DFT results

According to r²SCAN, palladium indium fluoride (PdInF₆) [P-1, no. 2] has a calculated smallest direct band-gap energy Eg,dir of 0.91 eV.
According to HSE, lead zirconium sulfide (Pb₂Zr₃S₈) [C2/m, no. 12] has a calculated smallest direct band-gap energy Eg,dir of 2.02 eV, a calculated fundamental gap including spin–orbit effects of 1.63 eV and a calculated direct gap Eg,dir with spin-orbit coupling included of 1.96 eV.
At the HSE level, rubidium cerium uranium sulfide (Rb₂CeUS₄) [P2/m, no. 10] shows a calculated smallest direct band-gap energy Eg,dir of 0.81 eV.
At the HSE level, CaC2S2O6F6 [R-3] shows a calculated smallest direct band-gap energy Eg,dir of 8.72 eV and a calculated fundamental gap including spin–orbit effects of 8.56 eV.
At the HSE level, sodium bismuth manganese sulfide (Na₃Bi₂MnS₆) [C2/m, no. 12] shows a calculated smallest direct band-gap energy Eg,dir of 0.57 eV and a calculated fundamental gap including spin–orbit effects of 0.48 eV.
According to r²SCAN+rVV10, strontium magnesium cadmium chloride (SrMgCdCl₆) [P-31c, no. 163] has a calculated smallest direct band-gap energy Eg,dir of 5.07 eV.
According to HSE, C₁₄H₁₃N₃O₄S₂ [P-1, no. 2] has a calculated smallest direct band-gap energy Eg,dir of 2.94 eV and a calculated fundamental gap including spin–orbit effects of 2.82 eV.
According to r²SCAN+rVV10, calcium samarium antimonide (Ca₃SmSb₃) [Cc, no. 9] (remark: 4f levels left out) has a calculated smallest direct band-gap energy Eg,dir of 0.86 eV, a calculated fundamental gap including spin–orbit effects of 0.48 eV and a calculated direct gap Eg,dir with spin-orbit coupling included of 0.68 eV.
According to HSE, sodium lithium manganese bromide (NaLiMn₂Br₆) [R3, no. 146] has a calculated smallest direct band-gap energy Eg,dir of 4.90 eV.
At the r²SCAN+rVV10 level, gold iridium iodide (AuIrI₄) [C2/c, no. 15] shows a calculated smallest direct band-gap energy Eg,dir of 1.82 eV and a calculated fundamental gap including spin–orbit effects of 1.59 eV.
At the HSE level, AgCs₃Te₂O₈ [P-3m1, no. 164] shows a calculated smallest direct band-gap energy Eg,dir of 3.36 eV, a calculated fundamental gap including spin–orbit effects of 3.28 eV and a calculated direct gap Eg,dir with spin-orbit coupling included of 3.31 eV.
At the HSE level, Cs3CdBr5 [I4/mcm] shows a calculated smallest direct band-gap energy Eg,dir of 4.36 eV, a calculated fundamental gap including spin–orbit effects of 4.21 eV and a calculated direct gap Eg,dir with spin-orbit coupling included of 4.21 eV.
At the HSE level, RuO₂F [Pnna, no. 52] shows a calculated smallest direct band-gap energy Eg,dir of 2.48 eV.
According to HSE, Sr₆Se₅S [C2/m, no. 12] has a calculated smallest direct band-gap energy Eg,dir of 3.60 eV, a calculated fundamental gap including spin–orbit effects of 2.97 eV and a calculated direct gap Eg,dir with spin-orbit coupling included of 3.55 eV.
According to HSE, cesium lutetium fluoride (CsLuF₄) [Cmcm, no. 63] has a calculated smallest direct band-gap energy Eg,dir of 8.22 eV, a calculated fundamental gap including spin–orbit effects of 8.08 eV and a calculated direct gap Eg,dir with spin-orbit coupling included of 8.14 eV.
According to HSE, SnCdCu₂Se₂S₂ [Fmm2, no. 42] has a calculated smallest direct band-gap energy Eg,dir of 0.86 eV, a calculated fundamental gap including spin–orbit effects of 0.82 eV and a calculated direct gap Eg,dir with spin-orbit coupling included of 0.82 eV.